Calculated properties

Q: What does ωB97M-V/SMD//B3LYP-D4 give for the aqueous cleavage of the Si-O bond of SiH2(SiH3)-OH (a cluster model of silicon) by acid hydrolysis with H3O⁺ (3 further explicit waters, etchant at 1 mol/L, associative path) (remark: this method missed its lab check; probably too high, as the hydronium must stay beside the bond)?
A: The overall free-energy barrier ΔG‡ (25 °C, largest climb from the reactants or any earlier minimum) is 48.7 kJ mol⁻¹, the log10(k_Eyring/s⁻¹) per bond at 25 °C with 1 mol/L etchant is 4.3 and the base-10 logarithm of the second-order rate constant per bond in L/(mol·s) from the Eyring equation at 25 °C and infinite dilution is 4.3.

Q: What does DLPNO-CCSD(T)/CBS//B3LYP-D4 plus ωB97M-V/SMD solvation give for the HfF3-NH2 + HF2⁻ reaction in water (Hf–N cleavage, cluster model of an oxidized Hf nitride surface) (3 further explicit waters, etchant at 1 mol/L, a path on which the metal first binds the new group) (remark: this method missed its lab check; the metal has fewer neighbors than in many solids, so may react far more easily than its film; the metal may hold too few waters; ωB97M-V's barriers on metals are below measured ones)?
A: The overall free-energy barrier ΔG‡ (25 °C, largest climb from the reactants or any earlier minimum) is 52.8 kJ mol⁻¹ and the log10(k_Eyring/s⁻¹) per bond at 25 °C with 1 mol/L etchant is 3.5.

Q: What does ωB97M-V/C-PCM//B3LYP-D4 give for the cleavage of the Ti–O bond by aqueous F⁻ in the Ti(OH)3-OTi(OH)3 cluster model of TiO2 (2 further explicit waters, etchant at 1 mol/L, an alternative to the lowest path found, a path on which the metal first binds the new group) (remark: this method missed its lab check; the metal has fewer neighbors than in many solids, so may react far more easily than its film; the metal may hold too few waters; ωB97M-V's barriers on metals are below measured ones; forms with a further bridge, which can be much lower, were left out)?
A: The overall free-energy barrier ΔG‡ (25 °C, largest climb from the reactants or any earlier minimum) is 52.9 kJ mol⁻¹.

Q: What does ωB97M-V/C-PCM//B3LYP-D4 give for the Ge-H bond cleavage of cluster Ge(SiH3)3-H (SiGe model) by HF(aq) with H3O⁺(aq) (3 further explicit waters, etchant at 1 mol/L, its parts already together, direct path with no adduct) (remark: this method missed its lab check; ωB97M-V's barriers for Ge and SiGe are far above those from measured etch rates)?
A: The overall free-energy barrier ΔG‡ (25 °C, largest climb from the reactants or any earlier minimum) is 149.0 kJ mol⁻¹ and the base-10 logarithm of the per-bond Eyring rate in s⁻¹ at 25 °C and a pre-associated etchant concentration of 1 mol L⁻¹ is -13.3.